DFT (r2SCAN) predicts that Ta4Nb5Rh intermetallic (P4/mmm) has a colour CIELAB (L*) of 82, a colour CIELAB (a*) of 2, a colour CIELAB (b*) of 10 and a colour CIELAB (C*) of 10.